First-principles data

## α-cristobalite SiO2(101) with 4.9 single silanols per nm², band of the Si-O stretch of OH bonded to Si (mixed with the bend of OH bonded to Si; motion of the slab's own bonds; 2 modes per cell) at the reacting site before the step Mo(CO)6 → Mo(CO)5* + CO, 1.6 nm² cell
DFT-PBEsol results
average bond length for the stretching mode: 1.642 Å

## Si(001)-(2×1):H surface (termination intact outside the sites involved), band of the Si-Cl stretch of Cl bonded to Si (2 modes per cell) at the reacting site after the step SiH2Cl2(g) → SiH2Cl* + Cl* (at the two atoms of one dimer (bare Si and bare Sn)), slab model with a cell area of 2.4 nm²
r²SCAN+rVV10 results
remark: the product may have lower forms
average bond length for the stretching mode: 2.071 Å
longitudinal interatomic force constant (Cartesian IFC) of the bond: 14.0 eV/Å²

## (0001) face of beta-Si3N4 carrying 6.0 NH2 sites and 6.0 NH sites per nm², band of the N-H stretch of weakly hydrogen-bonded NH bonded to two Si (one mode per cell) at the reacting site before the step N-MoF5* + N2H4 → N-MoF4(NHNH2)* + HF (earlier: MoF6 binds at N-H and loses F as HF; one surface proton had also moved), slab model with a cell area of 1.5 nm²
r²SCAN+rVV10 results
average bond length for the stretching mode: 1.023 Å
longitudinal interatomic force constant (Cartesian IFC) of the bond: 37.3 eV/Å²
H-bond contact distance between H and N: 2.21 Å